| compound | system | theory | remark | result |
|---|---|---|---|---|
| the reaction TiCl4* + SiCl3* → TiCl3* + SiCl4* on Si/Ti-terminated C54-TiSi2(131) (axes a < b < c) | - | RPBE//rev-vdW-DF2 | this method puts whole depositions too far uphill | surface reaction energy ΔE, each adsorbate in its own cell 0.77 eV |
| bare Co(0001) | reaction Br* + H* → HBr (ligand's removal by adsorbed hydrogen; following HBr → Br* + H*), 0.84 nm² cell | RPBE//r²SCAN+rVV10 | not checked against measurements | reaction energy with products at infinite separation 1.57 eV; reaction energy ΔE before by-product desorption, products adsorbed 1.73 eV; desorption energy of the gaseous product -0.15 eV |
| hydrogen-passivated Si(100)-2×1 surface with one hydrogen atom on each dimer atom | etch step (*Si)2(*SiH)Si• + IF5(g) → (*Si)2(*SiH)SiF + IF4(g) (the dangling bond taking F from IF5), simulation cell of 1.18 nm² | r²SCAN+rVV10 | not checked against measurements; other bonds change too | ΔE (separated reactants → separated products) -1.70 eV; relative energy of the adsorbed product state (separated reactants = 0) -3.06 eV; desorption energy of the gas-phase product 1.36 eV |
| the reaction IrH(PF3)4* → Ir(PF3)4* + H* on Ir(111) precovered with 5.0 P per nm² | 1.61 nm² cell | optB88-vdW//rev-vdW-DF2 | this method puts whole depositions too far uphill | surface reaction energy ΔE, each adsorbate in its own cell -0.37 eV |
| hydrogen-passivated Ge(100)-2×1 surface with one hydrogen atom on each dimer atom | etch step (*Ge)2(*GeH)Ge(NH2) + HCl(g) → (*Ge)2GeCl(NH2) + *GeH2 (HCl breaking the Ge-Ge dimer bond), simulation cell of 1.28 nm² | r²SCAN+rVV10 | not checked against measurements | energy of reaction (infinitely separated reactants to product) -0.71 eV |
| H-transfer step from adsorbed CHCHCHC to the Pt(111) surface, CHCHCHC* → CCHCHC* + H* | - | RPBE//rev-vdW-DF2 | not checked against measurements | surface reaction energy ΔE, each adsorbate in its own cell 0.11 eV |
| diamond(100)-(2×1), with one H on each dimer atom | etch step Cl2(g) → 2 Cl (near the surface, with no covalent bond to it), with none of the surface's bonds parted (the first reaction of Cl2 near the C-C dimer bond of (*C)2(*CH)CH), 1.01 nm² cell | r²SCAN+rVV10 | not checked against measurements; its electronic state is in doubt | product energy with respect to the separated reactants 1.02 eV |
| Ta(CH₃OH)(CH₃O)₄N* → Ta(CH₃O)₄N* + CH₃OH* on TaN(101̄1) (ε phase, N-term.) | - | rev-vdW-DF2 | this method puts whole depositions too far uphill | surface reaction energy ΔE, each adsorbate in its own cell -1.03 eV |
| a-Si₃N₄ with 4.3 NH₂/nm² and 4.3 NH/nm² | etch step (*N)2SiF2 + HF(g) + HF(g) → (*N)SiF3 + *NH + HF(g) (HF breaking the Si-N back bond, with a second HF as the proton's relay; once the site has reacted with 1 HF), central Si with r(Si–F) = 1.59, 1.60 Å and r(Si–N) = 1.71, 1.73 Å before reaction, scissile bond 1.71 Å, A_cell = 1.16 nm² | r²SCAN+rVV10 | not checked against measurements; one patch of a glass that a learned potential made; one site of one small amorphous model; the surface is metastable, as it has a lower form | ΔE_rxn (separated reactants → separated products, best site found) -1.49 eV |
| surface reaction HCOOH_ads → CHOH_ads + O_ads on Ru(0001) with 2.9 × 10¹⁴ cm⁻² of preadsorbed PF₃ | in-plane cell area 1.02 nm² | optB88-vdW//rev-vdW-DF2 | not checked against measurements; an adsorbed state may be short-lived | surface reaction energy ΔE, each adsorbate in its own cell -0.41 eV |
| reaction NH₃* + O* → NH₂* + OH* on Si-terminated Mo₅Si₃(110) | - | r²SCAN+rVV10//rev-vdW-DF2 | not checked against measurements | surface reaction energy ΔE, each adsorbate in its own cell -0.14 eV |
| reaction Rh(cod)(Cp)* → Rh(Cp)* + cod* on Rh(100) | cod: 1,5-cyclooctadiene | RPBE//rev-vdW-DF2 | this method puts whole depositions too far uphill | surface reaction energy ΔE, each adsorbate in its own cell -0.95 eV |
| cleavage of CH₃N* into CH₂N* and H* on the Al/Cu-terminated (101) surface of θ-phase CuAl₂ | - | RPBE//rev-vdW-DF2 | not checked against measurements | surface reaction energy ΔE, each adsorbate in its own cell 0.98 eV |
| the reaction CoH(PF3)2* → Co(PF3)2* + H* on Co/Si-terminated CoSi2(110) | - | r²SCAN+rVV10//rev-vdW-DF2 | this method puts whole depositions too far uphill | surface reaction energy ΔE, each adsorbate in its own cell 0.06 eV |
| otherwise clean GaAs(110) surface | reaction C2H5* + H* → C2H6(g) (recombinative desorption) at two top atoms that face each other across a trough (Ga-C2H5 and As-H), A = 1.35 nm² per surface cell | RPBE//r²SCAN+rVV10 | not checked against measurements | reaction energy with products at infinite separation -1.17 eV; reaction energy ΔE before by-product desorption, products adsorbed -0.98 eV; desorption energy of the gaseous product -0.19 eV |
| OH* → H* + O* on D0₂₃-ZrAl₃(110), Al termination | - | rev-vdW-DF2 | not checked against measurements | surface reaction energy ΔE, each adsorbate in its own cell -0.48 eV |